Simulation summary

Formula	Space group	Case	Method	Remark	Result
Hf6N5	#12	(021) face, sites: 1	RPA, on RPBE's structures	-	hydrogen adsorption energy in the random phase approximation -1.21 eV
MgZn2S3	#36	-	HSE06+D3	-	calculated minimum direct energy gap 3.97 eV; theoretical density 3.46 g/cc; signed distance to the hull of all other phases (positive above) 45 meV atom⁻¹
Cu2CdSnSeS3	#8	-	r²SCAN	-	theoretical density 5.04 g/cc; signed distance to the hull of all other phases (positive above) 18 meV atom⁻¹; cohesion energy 3.43 eV per atom
MnSc24Se24S23	P1	-	r²SCAN	-	elastic shear modulus 23 GPa; Young's modulus 60 GPa
SrEr2O4	#62	(001) face	band alignment in G0W0 (on r2SCAN's bands)	4f levels left out	ionization energy (G0W0) 6.99 eV; electron affinity from one-shot GW 0.82 eV; CBM energy above the H⁺/H₂ redox level at pH 7 (G₀W₀) 3.21 eV; O₂/H₂O redox energy at pH 7 relative to the G0W0 quasiparticle VBM 1.73 eV; limiting driving force for water splitting at pH 7 on the most stable surface (G0W0) 1.73 eV
PaTc2Ga	#225	-	r²SCAN	-	calculated band-gap energy 0.0 eV
Zr3PdC	#63	-	r²SCAN	-	bulk elastic modulus 149 GPa
wolframite-type ScTaO4	-	-	r2SCAN, Reuss's bound at 300 K	-	r2SCAN-calculated K_Reuss at 300 K 186.1 GPa
Ca2Cu6P5	#139	-	r2SCAN+rVV10	-	magnetization M 0.0 μB/atom
MgAl2Po4	#164	-	HSE	without spin-orbit coupling	calculated band-gap energy 0.2 eV
Hf3CuN	#63	-	r²SCAN	-	bulk elastic modulus 173 GPa
LaIn3I6	#14	-	r2SCAN+rVV10	-	calculated band-gap energy 2.4 eV